The neutral B interstitial (Bᵢ) in tetragonal RhIr (space group P4/mmm) (32-atom cell, Ir-rich) was studied in r2SCAN meta-GGA, where its formation energy equals 0.3 eV.
Within r2SCAN meta-GGA, a neutral O vacancy defect (Vac_O) (site 4 of 10) in monoclinic Ti₃HfMg₂O₁₀ (space group Cm) (48-atom cell, from the pure elements) is found to have a formation energy of 6.3 eV.
A neutral O interstitial in TaAs2 (space group C2/m) (36-atom cell, As-rich) was studied in r2SCAN meta-GGA, where its formation energy equals -0.9 eV.
Within DFT-LDA, a neutral Sc self-interstitial (Scᵢ) in orthorhombic IrSc₃O₇ (space group C222₁) (44-atom cell, from the pure elements) (remark: not the ground state; doubtful: it includes the strain energy of another functional's geometry) is found to have a formation energy of -6.7 eV.